According to r2SCAN+rVV10//rev-vdW-DF2, SiH3OH/Mo(111) (remark: the same calculation in rev-vdW-DF2 missed its lab check on binding energies) has a harmonic free energy of adsorption at 10 Pa (200 °C) of -0.89 eV, a harmonic free energy of adsorption at 10 Pa (300 °C) of -0.64 eV and a harmonic free energy of adsorption at 10 Pa (400 °C) of -0.39 eV. At the transition-state theory on optB88-vdW//r2SCAN+rVV10 level, (2,4-dimethylpentadienyl)(ethylcyclopentadienyl)ruthenium adsorbed on a full inhibitor layer of ethanol (bound by EtOH → C2H5O* + ½ H2; 6.7 per nm²), less one molecule per cell, on bare TiN(100) (1.78 nm² cell, gas at 10 Pa) (remark: not checked against measurements; with estimated vibrations) shows a log10 of the equilibrium fractional coverage by the intact molecule, ignoring reactions (250 °C) of -7.1. At the HSE06 + Boltzmann transport with a constant mean free path level, Ta5Ge3B (P63/mcm) (r2SCAN structure) (remark: the same calculation in r2SCAN missed its lab check) shows an apparent carrier density from the size of the mean Hall coefficient at 295 K of 15.9 ×10²² cm⁻³ and a Hall mobility at 295 K per nm of mean free path of 0.238 cm²/(V s). According to ωB97M-V//ωB97X-D3(BJ), gaseous RuEt⁺ (triplet, rearranged, cation of: ethylruthenium) (remark: the singlet is spin-contaminated, so the true gap is probably about twice this) has an electronic energy of the singlet relative to the triplet of 0.37 eV. According to r2SCAN ΔSCF on r2SCAN+rVV10 geometries, an O atom (in OH; bonded to H, and to Si of the surface; donating an H bond to O) of reacted H2O2 (split into OH (with H from the slab, on Si) and H2O (with no bond to the surface)) on (0001)-oriented 4H-SiC with all top-layer Si atoms capped 1:1 by H (adsorbate coverage of 1.02 per nm²) (remark: other products may be lower) has a core-level O 1s binding energy (from the vacuum level of the adsorbate-free surface, calibrated to one measured line) of 536.60 eV. According to rev-vdW-DF2, cleavage of bromine from surface-bound SiH2Br, with SiH2 and Br both staying adsorbed, on C54-TiSi2(111) terminated by silicon (remark: this method missed its lab check) has an activation barrier from the adsorbed reactant of 0.09 eV. According to RPBE at r2SCAN's lattice, a carbon–sulfur defect pair (CSi–SO) in low quartz (SiO2) (charge 0, C1 symmetry, local vibrational mode: the 3rd highest of 3, in a phonon gap) (remark: its lab check passed, but had no case like this; may lie within the host's longitudinal optical band) has a harmonic wavenumber of 866 cm-1. At the PBEsol level, interstitial K in β-Ga2O3 (C2/m) (in the lowest form on its migration path) (remark: a rival form or path lies close; not checked against measurements) shows a relaxation volume (charge +1, Fermi level at the valence band top) of 20.5 Å³ and a relaxation volume (charge +1, Fermi level at the conduction band bottom) of 27.8 Å³. At the PBEsol on r2SCAN geometries level, the coherent twin interface on the (111) plane in Si (Fd-3m, no. 227) (at an electron carrier density n_e of 2×10^20 cm^-3) (remark: not checked against measurements) shows a fault energy of 9.6 mJ/m². At the r2SCAN+rVV10 on rescaled rev-vdW-DF2 geometries level, F substituting for one Ru atom at a depth of 4.6 Å in Ru(10-10) (remark: the same calculation in rev-vdW-DF2 missed its lab check on pure metals) shows a substitution energy (F taken from gaseous HF minus ½ H2, Ru returned to solid Ru) of 4.38 eV. According to HSE06, the polar Pca2₁ phase of Hf0.5Zr0.5O2 with 6.25 cat.% Ba and compensating vacancies on 3.12% of O sites (zero stress, single Hf15Zr15Ba2O62 SQS, single domain, axis 1 ∥ long axis, axis 3 ∥ P (fluorite reference)) (remark: not checked against measurements) has an elastic constant C44 of 86 GPa, an elastic constant C55 of 69 GPa and an elastic constant C66 of 95 GPa. According to r2SCAN+rVV10, (Y, Mo) co-doped monoclinic ZrO2 (P21/c) with 12.5% Y and 6.25% Mo on the cation sites (zero stress, one Zr26Y4Mo2O64 special quasirandom structure (SQS)) has an effective coordination number of Y of 6.8, a mean bond length of Y of 2.257 Å, an effective coordination number of Zr of 6.6, a mean bond length of Zr of 2.142 Å, an effective coordination number of Mo of 5.9 and a mean bond length of Mo of 1.954 Å.